Simulation summary

HSE06 on r2SCAN geometries run on InGaZnO4 in the amorphous state, Ga atom (bonded to 4 O; 3.65 Å from the defect) at an O vacancy (charge +2; the missing O was bonded to 2 In and 1 Zn; nearest metals Zn at 2.0 Å, In at 2.1 Å, In at 2.3 Å, Zn at 2.7 Å and Zn at 3.1 Å) (remark: such values missed their lab check; a learned potential made the glass) finished: C_Q (e²qQ/h) of ⁷¹Ga = -17.6 MHz
LAK on r2SCAN geometries run on Ga2O3 in the amorphous state, Ga atom (bonded to 4 O; 3.51 Å from the defect) at an O vacancy (charge +2; the missing O was bonded to 4 Ga; nearest metals Ga at 1.9 Å, Ga at 2.1 Å, Ga at 2.4 Å, Ga at 2.6 Å and Ga at 3.1 Å) (remark: such values missed their lab check; a learned potential made the glass) finished: C_Q (e²qQ/h) of ⁷¹Ga = -15.8 MHz